Computed values

gaseous Y(NH2)2, name: diamidoyttrium by binary-encounter-Bethe (BEB) theory on Hartree-Fock orbitals with an ωB97M-V threshold (remark: not checked against measurements; Hartree-Fock's electronic state may differ from DFT's) -> 50 eV total electron ionisation (EI) cross-section 10.5 Å², 70 eV total electron ionisation (EI) cross-section 10.7 Å², 100 eV total electron ionisation (EI) cross-section 10.1 Å², 200 eV total electron ionisation (EI) cross-section 7.84 Å², 500 eV total electron ionisation (EI) cross-section 4.55 Å², 1000 eV total electron ionisation (EI) cross-section 2.75 Å²
rhombohedral lithium metaniobate (No. 161), molybdenum-on-niobium substitution by DD-RSH-CAM (remark: less sure for a partly filled d or f shell; a charge may not be stable) -> (+/0) level relative to the valence band maximum 4.04 eV, (+/0) level's depth below the conduction band minimum 2.26 eV, (0/-) level relative to the valence band maximum 4.27 eV, (0/-) level's depth below the conduction band minimum 2.02 eV, (-/2-) level relative to the valence band maximum 4.49 eV, (-/2-) level's depth below the conduction band minimum 1.80 eV
the transition state of the gas-phase oxidative addition RhCl(CO) + HI → RhHClI(CO), triplet path by ωB97X-D3(BJ) -> unsigned imaginary frequency νi 101 cm-1, total Hirshfeld charge of the reactant 1 fragment -0.10 e, net unpaired spin population on the atoms from the first reactant 1.89
the reaction AlHF* → AlF* + H* on Al/Co-terminated CoAl(110) by RPBE//rev-vdW-DF2 -> activation energy from the adsorbed reactant 0.01 eV
amorphous InZnO_x (In/Zn = 1/1), Zn atom (bonded to 4 O at 1.95 to 2.02 Å), non-defective cell, melt-quench realization 2 by r2SCAN with semicore states (remark: such values missed their lab check; a learned potential made the glass; the sign means little, as η is near 1) -> electric quadrupole interaction constant C_Q(⁶⁷Zn) -15.1 MHz
amorphous phase of InGaZnO4 (270 K/ps quench), In atom (bonded to 6 O at 2.14 to 2.37 Å), non-defective cell, melt-quench realization 4 by LAK on r2SCAN geometries (remark: such values missed their lab check, which had only other elements; a learned potential made the glass) -> ¹¹⁵In NMR quadrupolar coupling parameter C_Q 248 MHz
the gas-phase reaction PH2(OMe) → PH3 + HCHO by transition-state theory on CCSD(T)//PBE0-D3(BJ) (remark: not checked against measurements) -> log10 of the first-order rate coefficient at the high-pressure limit, in s⁻¹, at 200 °C -21.5, log10 of the first-order rate coefficient at the high-pressure limit, in s⁻¹, at 300 °C -15.5, log10 of the first-order rate coefficient at the high-pressure limit, in s⁻¹, at 400 °C -11.2
vasilite (Pd16S7), structure optimized with r2SCAN by r2SCAN + Boltzmann transport with a constant relaxation time (remark: this method missed its lab check on Hall coefficients for a constant mean free path) -> low-field Hall coefficient R0 at T = 295 K 13.2 ×10⁻¹⁰ m³/C
LuPd2Si2 (No. 139), structure optimized with r2SCAN by LAK -> a-axis ρ₀λ figure of merit in the constant-mean-free-path approximation 14.4 ×10⁻¹⁶ Ω m², c-axis ρ₀λ figure of merit in the constant-mean-free-path approximation 7.51 ×10⁻¹⁶ Ω m², ρ0λ from the directionally averaged conductivity in the constant-mean-free-path approximation 11.0 ×10⁻¹⁶ Ω m²
Y(SiH3)2 + SiH3 dissociation channel of the isolated Y(SiH3)3 molecule by CCSD(T)//ωB97X-D3(BJ) (remark: not checked against measurements) -> BDE(0 K) 2.51 eV
dissociative electron capture by gaseous GeHFCl2 to give GeFCl2 + H⁻ by B2GP-PLYP-D3(BJ)//ωB97X-D3(BJ) (remark: not checked against measurements) -> thermodynamic energy threshold E_thr at 0 K 2.84 eV
gas-phase OsO2F2 fragmenting into OsO2F and atomic fluorine by PBE0-D3(BJ)//ωB97X-D3(BJ) (remark: not checked against measurements) -> BDE(0 K) 3.35 eV
elementary step cyclo-CH(SiH2)CHCHCHCH* → (Cp)* + SiH2* on the Si termination of PtSi(011) (cell axes b < a < c) by rev-vdW-DF2 (remark: a much lower path may exist) -> breaking Si-C bond distance at the TS 2.32 angstrom, magnitude of the TS imaginary frequency with the slab atoms held fixed 143 cm-1, q_Bader(ads) at the TS -0.07 e, ΔE_ZPE‡ for the forward reaction -0.04 eV
silicon dangling bond with two N neighbors and one O neighbor, near the interface between Si(001) and Si4O5N2, 1.9 Å into the amorphous Si4O5N2 from interface 1, total charge 0, reaction: Si-H + H′2 → Si-H′ + HH′ by r2SCAN + transition-state theory with a kT/h prefactor (remark: one path at one site in one model; not checked against measurements) -> log10(kf/s⁻¹) with zero-point energy correction at 125 °C -22.4, log10(kf/s⁻¹) with zero-point energy correction at 400 °C -7.8, zero-point-corrected log10 of the reverse reaction rate in s⁻¹ at 125 °C -22.9, zero-point-corrected log10 of the reverse reaction rate in s⁻¹ at 400 °C -8.0
CHNH2* dissociation to CNH2* + H* at the (111) surface of molybdenum by harmonic transition-state theory on r2SCAN+rVV10//rev-vdW-DF2 (remark: the same calculation in rev-vdW-DF2 missed its lab check on barriers) -> log10(k1/s⁻¹), forward step, T = 200 °C 12.1, log10(k1/s⁻¹), forward step, T = 300 °C 12.3, log10(k1/s⁻¹), forward step, T = 400 °C 12.4, log10 of the reverse rate constant in s⁻¹ at 300 °C, per site at unit coverages 5.0
aqueous cleavage of the Si-O bond of Si(C2H5)(OH)2-OSiH3 (a cluster model of a low-k film or a silane's monolayer) by OH⁻, explicit solvation by 3 further H2O, 1 mol dm⁻³ etchant, by an associative mechanism by LC-ωPBE-D3(BJ)/SMD//B3LYP-D4 (remark: this method missed its lab check) -> ΔG‡ at 25 °C (maximum rise in G from the reactants or any prior minimum) 72.6 kJ/mol, per-bond log10 TST rate (rate in s⁻¹) for 1 M etchant at T = 25 °C 0.1
Ir in place of one Al atom in the top plane of the Al/Sc-terminated Al3Sc(111) surface by r2SCAN+rVV10 on rescaled rev-vdW-DF2 geometries (remark: the same calculation in rev-vdW-DF2 missed its lab check on pure metals) -> formation energy of substitutional Ir on the Al site (referenced to the elemental solids) -0.55 eV, E_segr from a like site at 4.9 Å depth to this site (negative if exothermic) 0.50 eV
cubic diindium trioxide, tungsten-on-indium substitution, 24d Wyckoff site, 6 O neighbors at an average of 2.19 Å, most favourable growth conditions, Δμ_W = -0.2 eV and Δμ_In = -0.02 eV relative to the elemental phases by r2SCAN with HSE06 band edges (remark: a lower state may be missing; not checked against measurements) -> energy of formation for net charge +3 with the electron chemical potential at the VBM -7.71 eV, defect formation energy with EF halfway between the VBM and CBM -3.80 eV
fluorine substituting for oxygen in amorphous indium zinc oxide with In:Zn = 1:3, average over sites by HISS (remark: a learned potential made the glass; not checked against measurements; the sites that gave a value needn't be typical) -> energy change on filling the oxygen vacancy from ½F2 (charge 0 before and +1 after, Fermi level at the conduction band edge, negative if favourable) -4.74 eV, energy change on filling the oxygen vacancy from ½F2 (charge +2 before and +1 after, Fermi level at the conduction band edge, negative if favourable) -4.91 eV
isolated neutral Ru–Pd atom pair, screened-to-unscreened ratio of the internuclear potential, for the lowest state found by scalar-relativistic r2SCAN (remark: not checked against measurements) -> screening function Φ(R = 1.4 Å) 0.00136, screening function Φ(R = 1.5 Å) 0.000863, screening function Φ(R = 1.6 Å) 0.000520, screening function Φ(R = 1.8 Å) 0.000113, screening function Φ(R = 2 Å) -9.33e-05, screening function Φ(R = 2.2 Å) -0.000174
bare, unpassivated NiSi(010) (space group No. 62, Pnma setting, b shortest), O atom (in O3Ru; bonded to Ru, and to Si and Ni of the surface) of reacted RuO4 (split into O3Ru (on Ni and Si) and O (on Si)), areal coverage of 0.89 per square nanometer by PBEsol ΔSCF on r2SCAN+rVV10 geometries (remark: its lab check passed, but had no case like this; the thin slab distorts; the surface is metastable, as it has a lower form; other products may be lower) -> Fermi-referenced O 1s XPS binding energy calibrated to a single measured peak 530.55 eV
Ni2Al3 (No. 164), cleavage along the (0001) plane, D513 structure, cut between atomic planes 1.44 Å apart, with Al outermost on both sides by r²SCAN -> surface broken bond density Db 36.0 per nm², P-wave modulus perpendicular to the plane 324 GPa
fragmentation Ta(CH3O)(NH3)(a) → Ta(NH3)(a) + CH3O(a) on (10-11)-oriented ε-TaN with nitrogen termination by rev-vdW-DF2 (remark: this method missed its lab check) -> activation energy from the adsorbed reactant 1.09 eV
gaseous Fe(CO)3(OH2), name: aquatricarbonyliron by ωB97X-D3(BJ) -> q_Hirshfeld(Fe) 0.01 e, Hirshfeld q_min(CO ligand) -0.10 e, highest sum of the C and O Hirshfeld charges within one carbonyl ligand -0.07 e, Hirshfeld charge on the aqua ligand 0.25 e, Hirshfeld spin density on Fe 2.00, min. Hirshfeld spin pop., single carbonyl ligand -0.02
α-cristobalite SiO2(101) with 4.9 single silanols per nm², etch step (*O)3Si(OH) + HF(g) → (*O)3SiF + H2O(g) (HF replacing OH), 1.63 nm² cell by transition-state theory on ωB97M-V//r2SCAN+rVV10 (remark: r2SCAN+rVV10 missed its lab check on barriers) -> log10 of the reaction rate per free site (s⁻¹) from the gas at 1 Torr and 25 °C -8.6, log10 of the reaction rate per free site (s⁻¹) from the gas at 1 Torr and 250 °C -3.9, log10 of the reaction rate per free site (s⁻¹) from the gas at 1 Torr and 600 °C -1.4, log10 of the first-order rate constant in s⁻¹ for reaction of the adsorbed reactant at 25 °C -7.6, log10 of the first-order rate constant in s⁻¹ for reaction of the adsorbed reactant at 250 °C 1.0, log10 of the first-order rate constant in s⁻¹ for reaction of the adsorbed reactant at 600 °C 5.6
H2 dissociation (H2* → 2 H*) on Rh(111) with 1.3 preadsorbed acac ligands per nm², 1.57 nm² cell, acac: acetylacetonate by harmonic transition-state theory on RPBE//rev-vdW-DF2 -> log10 of the reverse rate constant in s⁻¹ at 300 °C, per site at unit coverages 8.9, log10 of the reactive sticking probability at 300 °C, assuming no blocking by the layer -0.3
the gas-phase ligand exchange Ir(acac)(CO)2 + SiH(CH3)3 → IrH(CO)2 + Si(CH3)3(OC(CH3)(CHC(CH3)(O))), acac: acetylacetonate by PBE0-D3(BJ)//ωB97X-D3(BJ) (remark: not checked against measurements) -> H(TS) − ΣH(isolated starting reactants) at 298 K for step 1 of 2 on the singlet path 63.7 kJ/mol
Ga–P bond cleavage in Ga(OH)2(H2O)-PH2 (GaP cluster model) by acetic acid in aqueous solution, pathway with the entering group first bound to the metal, at 1 M etchant with 3 more explicit waters by PBE0-D3(BJ)/SMD//B3LYP-D4 (remark: this method missed its lab check; in ωB97M-V/SMD it lies below a neighboring minimum, so is no barrier from that side; includes the metal's uptake of water; the metal may hold too few waters) -> Gibbs energy ΔG of the Ga–P bond-breaking transition state TS3 at 25 °C referenced to infinitely separated reactants -2.1 kJ/mol
amorphous Si3N4 with 4.3 NH2 and 4.3 NH per nm², reaction [C2H3O2]* + Ru(EtCp)(NC4H4) → EtCp* + [C2H3O2]Ru(NC4H4) (Ru(EtCp)(NC4H4) = (ethylcyclopentadienyl)(pyrrolyl)ruthenium) at a full inhibitor layer of acetic acid (bound by AcOH + NH2* → C2H3O2* + NH3; 4.3 per nm²), less one molecule per cell,, 1.16 nm² cell by rev-vdW-DF2//r2SCAN+rVV10 (remark: not checked against measurements; from a constrained structure, not a true saddle; its edge-sharing tetrahedra may be unusually reactive; one patch of a glass that a learned potential made; the slab has a lower form) -> transition-state energy relative to the separated reactants 4.30 eV, activation barrier from the adsorbed state 5.21 eV
the gas-phase reaction OsO → Os + O by PBE0-D3(BJ) (remark: not checked against measurements; spin-orbit coupling is treated only roughly; a ground state's spin is unsure) -> bond-breaking enthalpy at 298 K 496.4 kJ/mol, ΔrS(298 K, 1 bar) 112 J/(mol K)
homogeneous gas reaction in which MoCl5 and Si2H6 swap ligands to yield MoHCl4 and SiH3SiH2Cl by transition-state theory with Eckart tunneling on PW6B95-D3(BJ)//ωB97X-D3(BJ) (remark: not checked against measurements) -> log10(k∞/cm³ molecule⁻¹ s⁻¹) at 100 °C -20.8, log10(k∞/cm³ molecule⁻¹ s⁻¹) at 200 °C -19.5, log10(k∞/cm³ molecule⁻¹ s⁻¹) at 300 °C -18.7, log10(k∞/cm³ molecule⁻¹ s⁻¹) at 400 °C -18.1
hcp-Ru asymmetric 77° (9 -5 -4 -3)/(-3 8 -5 -7) grain boundary with O impurities, minimum-energy arrangement found, solute density 2.17 atoms nm⁻² by RPBE (remark: not checked against measurements; the solute changed the boundary's structure) -> ΔE_seg averaged per solute atom, reference most stable site in bulk Ru (negative = bound) -2.44 eV